First-principles data

compound  system  theory  remark  result
activated complex of the gas-phase reaction in which SiH<sub>4</sub> silylates SnCl<sub>4</sub> to yield Sn(SiH<sub>3</sub>)Cl<sub>3</sub> and HCl  reaction path with 2S+1 = 1  ωB97X-D3(BJ)  -  d(Sn–Cl) of the breaking bond 2.61 Å; Mayer bond order of the scissile tin–chlorine bond 0.57; d(H–Si) of the breaking bond 1.79 Å; Mayer bond order of the scissile hydrogen–silicon bond 0.36; Sn···Si separation in the nascent bond 2.79 Å; Mayer bond order of the forming Sn-Si bond 0.53
gaseous SnCl2(CO)⁺  doublet, cation of: carbonyldichlorotin  ωB97X-D3(BJ)  -  center-to-ligand Sn-Cl separation 2.266 Å; tin–carbon distance 2.546 Å; C-Sn-Cl bond angle 94 degrees; Cl–Sn–Cl valence angle 117 degrees
gaseous SnCl3(OPh)  -  PBE0-D3(BJ)  -  d(Sn-Cl), centre to ligand 2.294 Å; d(Sn-O), centre to ligand 1.947 Å; partial charge on the central Sn from IAO population analysis 1.45 e; q<sub>Bader</sub>(Sn), central atom 2.18 e
gaseous SnCl2(OMe)⁻  singlet, anion of: dichloro(methoxo)tin  ωB97X-D3(BJ)  -  center-to-ligand Sn-Cl separation 2.482 Å; tin–oxygen distance 2.016 Å; Cl–Sn–Cl valence angle 95 degrees; Cl-Sn-O bond angle 96 degrees
gaseous SnCl(OH)3  name: chlorotrihydroxotin  ωB97X-D3(BJ)  -  tin–chlorine distance 2.292 Å; center-to-ligand Sn-O separation 1.932 Å; Cl-Sn-O bond angle (min.) 107 degrees; largest Cl–Sn–O bond angle 114 degrees; smallest ∠(O–Sn–O) 106 degrees; maximum O–Sn–O valence angle 113 degrees
gaseous SnCl2(OiPr)⁺  singlet, cation of: dichloro(isopropoxo)tin  ωB97X-D3(BJ)  the ion is at best metastable  center-to-ligand Sn-Cl separation 2.230 Å; tin–oxygen distance 1.878 Å; Cl–Sn–Cl valence angle 117 degrees; Cl-Sn-O bond angle (min.) 115 degrees; largest Cl–Sn–O bond angle 129 degrees
gaseous SnCl3(NC4H8)⁺  doublet, cation of: trichloro(pyrrolidino)tin  ωB97X-D3(BJ)  the ion is at best metastable  center-to-ligand Sn-Cl separation 2.251 Å; tin–nitrogen distance 2.119 Å; smallest ∠(Cl–Sn–Cl) 115 degrees; maximum Cl–Sn–Cl valence angle 116 degrees; Cl-Sn-N bond angle (min.) 102 degrees; largest Cl–Sn–N bond angle 103 degrees
gaseous SnCl2(NMe2)2  -  PBE0-D3(BJ)  -  d(Sn-Cl), centre to ligand 2.331 Å; d(Sn-N), centre to ligand 1.998 Å; partial charge on the central Sn from IAO population analysis 1.39 e; q<sub>Bader</sub>(Sn), central atom 2.10 e
gaseous SnCl(OMe)  name: chloro(methoxo)tin  ωB97X-D3(BJ)  -  tin–chlorine distance 2.374 Å; tin–oxygen distance 1.952 Å; Cl-Sn-O bond angle 98 degrees
the transition state of the gas-phase silylation SnCl4 + SiH2Cl2 → Sn(SiHCl2)Cl3 + HCl  singlet path  ωB97X-D3(BJ)  -  d(Sn–Cl) of the breaking bond 2.60 Å; Mayer bond order of the scissile tin–chlorine bond 0.58; d(H–Si) of the breaking bond 1.82 Å; Mayer bond order of the scissile hydrogen–silicon bond 0.33; Sn···Si separation in the nascent bond 2.83 Å; Mayer bond order of the forming Sn-Si bond 0.48
gaseous SnCl(NMe2)⁺  doublet, cation of: chloro(dimethylamido)tin  ωB97X-D3(BJ)  a structure keeps a stray imaginary mode  tin–chlorine distance 2.299 Å; tin–nitrogen distance 2.280 Å; Cl-Sn-N bond angle 92 degrees
the gas-phase abstraction SnCl4 + SiH3 → SnCl3 + SiH3Cl  -  ωB97X-D3(BJ)  -  reacting Sn-Cl bond length in reactant 1 2.28 Å; Mayer bond order of the reacting Sn-Cl bond in the first reactant 1.04; net charge on the Sn atom in reactant 1 by Hirshfeld partitioning 0.56 e
gaseous SnCl  -  PBE0-D3(BJ)  spin-orbit coupling is treated only roughly  d(Sn-Cl), centre to ligand 2.369 Å; partial charge on the central Sn from IAO population analysis 0.39 e; q<sub>Bader</sub>(Sn), central atom 0.62 e
SnCl<sub>4</sub> + SiF<sub>2</sub> → Sn(SiClF<sub>2</sub>)Cl<sub>3</sub> (insertion, gas phase)  -  ωB97X-D3(BJ)  -  tin–chlorine distance across the broken bond in the product 3.72 Å; Sn-Cl Mayer BO (cleaved bond, product) 0.04; interatomic distance R(Sn-Si) of the newly created bond in the product 2.53 Å; Mayer bond order of the product's new tin–silicon bond 0.85; interatomic distance R(Si-Cl) of the newly created bond in the product 2.01 Å; Mayer bond order of the product's new silicon–chlorine bond 1.27
gaseous SnClBr3⁺  doublet, cation of: tribromochlorotin  ωB97X-D3(BJ)  -  tin–chlorine distance 2.235 Å; center-to-ligand d<sub>min</sub>(Sn–Br) 2.367 Å; maximum Sn–Br distance (central atom to ligand) 2.495 Å; smallest ∠(Br–Sn–Br) 72 degrees; maximum Br–Sn–Br valence angle 115 degrees; Br-Sn-Cl bond angle (min.) 112 degrees
the reactant complex of the gas-phase ligand exchange SnCl4 + Al(C2H5)3 → Sn(C2H5)Cl3 + Al(C2H5)2Cl  singlet  ωB97X-D3(BJ)  -  Sn–Cl distance (bond broken in the reaction) 2.31 Å; tin-chlorine bond order from Mayer analysis for the bond that the reaction breaks 0.91; Al–C distance (bond broken in the reaction) 1.97 Å; aluminum-carbon bond order from Mayer analysis for the bond that the reaction breaks 1.02; Sn-C bond distance (bond that forms during the reaction) 3.70 Å; bond order (Mayer) of the Sn–C bond formed on going from reactants to products 0.02
intermediate complex in the ligand exchange SnCl<sub>2</sub> + AlH<sub>3</sub> → SnHCl + AlH<sub>2</sub>Cl in the gas phase  total spin 0, having both the existing and the new bonds  ωB97X-D3(BJ)  -  Sn–Cl distance (bond broken in the reaction) 2.60 Å; tin-chlorine bond order from Mayer analysis for the bond that the reaction breaks 0.50; Al–H distance (bond broken in the reaction) 1.74 Å; aluminum-hydrogen bond order from Mayer analysis for the bond that the reaction breaks 0.47; Sn-H bond distance (bond that forms during the reaction) 1.97 Å; bond order (Mayer) of the Sn–H bond formed on going from reactants to products 0.46
gaseous SnCl2(NMe2)2⁻  doublet, anion of: dichlorobis(dimethylamido)tin  ωB97X-D3(BJ)  -  center-to-ligand Sn-Cl separation 2.554 Å; center-to-ligand Sn-N separation 2.051 Å; Cl–Sn–Cl valence angle 158 degrees; Cl-Sn-N bond angle (min.) 94 degrees; largest Cl–Sn–N bond angle 100 degrees; N–Sn–N valence angle 98 degrees
the transition state of the gas-phase abstraction SnCl4 + CH3 → SnCl3 + CH3Cl  doublet path  ωB97X-D3(BJ)  -  d(Sn–Cl) of the breaking bond 2.44 Å; Mayer bond order of the scissile tin–chlorine bond 0.77; C···Cl separation in the nascent bond 2.16 Å; Mayer bond order of the forming C-Cl bond 0.43
homogeneous gas-phase silylation step SnCl<sub>2</sub> + Si<sub>2</sub>H<sub>6</sub> → Sn(SiH<sub>3</sub>)Cl + SiH<sub>3</sub>Cl  -  ωB97X-D3(BJ)  -  reacting Sn-Cl bond length in reactant 1 2.35 Å; Mayer bond order of the reacting Sn-Cl bond in the first reactant 1.01; net charge on the Sn atom in reactant 1 by Hirshfeld partitioning 0.49 e; reacting Si–Si bond distance in reactant 2 2.33 Å; Mayer bond order (MBO) of the second reactant's reacting Si–Si bond 0.95; second reactant's Hirshfeld charge on the reaction-site silicon atom 0.2 e
activated complex in the gas-phase protolytic reaction between SnCl<sub>4</sub> and CH<sub>3</sub>OH that yields Sn(CH<sub>3</sub>O)Cl<sub>3</sub> and HCl  reaction path with 2S+1 = 1  ωB97X-D3(BJ)  -  d(Sn–Cl) of the breaking bond 2.86 Å; Mayer bond order of the scissile tin–chlorine bond 0.39; d(H–O) of the breaking bond 1.35 Å; Mayer bond order of the scissile hydrogen–oxygen bond 0.26; Sn···O separation in the nascent bond 2.00 Å; Mayer bond order of the forming Sn-O bond 0.71
pre-reaction complex of the gas-phase protolysis SnCl<sub>4</sub> + CH<sub>3</sub>OH → Sn(CH<sub>3</sub>O)Cl<sub>3</sub> + HCl  singlet spin state  ωB97X-D3(BJ)  -  Sn–Cl distance (bond broken in the reaction) 2.30 Å; tin-chlorine bond order from Mayer analysis for the bond that the reaction breaks 0.97; H–O distance (bond broken in the reaction) 0.97 Å; hydrogen-oxygen bond order from Mayer analysis for the bond that the reaction breaks 0.95; Sn-O bond distance (bond that forms during the reaction) 2.39 Å; bond order (Mayer) of the Sn–O bond formed on going from reactants to products 0.27
gaseous SnCl3(NiPr2)⁺  doublet, cation of: trichloro(diisopropylamido)tin  ωB97X-D3(BJ)  the ion is at best metastable  center-to-ligand Sn-Cl separation 2.259 Å; tin–nitrogen distance 2.115 Å; smallest ∠(Cl–Sn–Cl) 113 degrees; maximum Cl–Sn–Cl valence angle 114 degrees; Cl-Sn-N bond angle (min.) 100 degrees; largest Cl–Sn–N bond angle 114 degrees
transition structure for formation of SnHCl<sub>3</sub> and BH<sub>2</sub>Cl via gas-phase ligand exchange of SnCl<sub>4</sub> with BH<sub>3</sub>  reaction path with 2S+1 = 1  ωB97X-D3(BJ)  -  d(Sn–Cl) of the breaking bond 2.45 Å; Mayer bond order of the scissile tin–chlorine bond 0.60; d(B–H) of the breaking bond 1.26 Å; Mayer bond order of the scissile boron–hydrogen bond 0.69; Sn···H separation in the nascent bond 2.05 Å; Mayer bond order of the forming Sn-H bond 0.27